Calculated properties

V4CrRu (Cmmm) by r2SCAN meta-GGA → resistivity times mean free path along worst axis 12.0 ×10⁻¹⁶ Ω m²
titanite-type NaFe(AsO₄)F by r2SCAN+U → elastic constant (C11) 129 GPa, elastic constant (C12) 56.4 GPa, elastic constant (C13) 47.4 GPa, elastic constant (C22) 208 GPa, elastic constant (C23) 50.4 GPa, elastic constant (C33) 135 GPa
C8H6Br4 (P-1) by r2SCAN+rVV10 → electron mass (at 5° from b) 1.4 m_e, electron mass (at 7° from the normal to the bc plane) 5.9 m_e
NpH3CPO5 (P-1) by r2SCAN+rVV10 → elastic constant (C45) -2.7 GPa, elastic constant (C46) 1.7 GPa, elastic constant (C56) 0.2 GPa
orthorhombic GaSBr (#29) by r2SCAN+rVV10 → hole mass (along c) 1.2 m_e, hole mass (along a) 3.4 m_e, hole mass (along b) 10 m_e
orthorhombic Tm₂RuB₆ (#55) by r2SCAN meta-GGA → electrons per atom (filled shells, Tm 5d) 2.0, band centre from the Fermi level (filled shells, Tm 5d) -4.32 eV, electrons per atom (filled shells, Ru 4d) 7.0, band centre from the Fermi level (filled shells, Ru 4d) -3.53 eV, electrons per atom (filled shells, B 2p) 2.5, band centre from the Fermi level (filled shells, B 2p) -4.58 eV
rhombohedral CoTi₄(PO₄)₆ (#148) by r2SCAN+U → nearest neighbours (P–O) 1.51 Å, nearest neighbours (Ti–O) 1.86 Å, nearest neighbours (Co–O) 2.16 Å
hexagonal Sc₃Pd₂Au₃ (#189) by r2SCAN meta-GGA → field gradient Vzz (Sc) 1.86 ×10²¹ V/m², field gradient's asymmetry (Sc) 0.00, quadrupole coupling size (Sc) 9.91 MHz, highest NQR line (Sc) 2.12 MHz, field gradient Vzz (Pd) 13.4 ×10²¹ V/m², field gradient's asymmetry (Pd) 0.00